Simulation summary

- Cu4TiTe4 (copper titanium telluride) in P-43m: HSE06 computed minimum vertical gap between the valence and conduction bands 1.72 eV, computed Eg^SOC 1.55 eV
- Bi3AsS6 in P21/m: r²SCAN+rVV10 computed minimum vertical gap between the valence and conduction bands 0.81 eV